Computed values

lattice diffusion of F in Rh | RPBE+D4 (remark: the same calculation in r2SCAN missed its lab check) | F–V pair migration energy (Rh sites): 1.86 eV | migration energy of the F interstitial: 0.79 eV